First-principles data

- the reactant complex of the gas-phase silylation IrCl3 + SiH2Cl2 → Ir(SiHCl2)Cl2 + HCl, triplet: ωB97X-D3(BJ) length of the Ir–Cl bond that is cleaved in the reaction 2.22 Å, Mayer bond order (MBO) of the Ir–Cl bond cleaved during the reaction 1.01, length of the H–Si bond that is cleaved in the reaction 1.96 Å, Mayer bond order (MBO) of the H–Si bond cleaved during the reaction 0.27, Ir-Si bond distance (bond that forms during the reaction) 2.40 Å, Ir-Si Mayer bond order (bond formed by the reaction) 0.72